Calculations on AlH₂(CH₃) adsorbed on the Al/Co termination of CoAl(110) with RPBE//rev-vdW-DF2 (remark: the same calculation in rev-vdW-DF2 missed its lab check on binding energies) yield an adsorption Gibbs free energy ΔG_ads(T, p) at T = 200 °C and p = 10 Pa, harmonic approximation of -1.90 eV, an adsorption Gibbs free energy ΔG_ads(T, p) at T = 300 °C and p = 10 Pa, harmonic approximation of -1.66 eV and an adsorption Gibbs free energy ΔG_ads(T, p) at T = 400 °C and p = 10 Pa, harmonic approximation of -1.42 eV.

Calculations on HF on Si-terminated hexagonal MoSi₂(101̄1) with r²SCAN+rVV10//rev-vdW-DF2 (remark: the same calculation in rev-vdW-DF2 missed its lab check on binding energies) yield an adsorption Gibbs free energy ΔG_ads(T, p) at T = 200 °C and p = 10 Pa, harmonic approximation of 0.67 eV, an adsorption Gibbs free energy ΔG_ads(T, p) at T = 300 °C and p = 10 Pa, harmonic approximation of 0.85 eV and an adsorption Gibbs free energy ΔG_ads(T, p) at T = 400 °C and p = 10 Pa, harmonic approximation of 1.03 eV.